Simulation summary

| Crystal | Space group | System | Functional | Largest host-atom relaxation distance [Å] |
|---|---|---|---|---|
| trigonal BaSi2 | P-3m1 | neutral Ni interstitial, 54-atom cell | DFT (r2SCAN) | 0.601 |